First-principles data

Q: What does LAK give for KTlAg6Se4 in Cm?
A: The E_f is -0.4 eV atom⁻¹.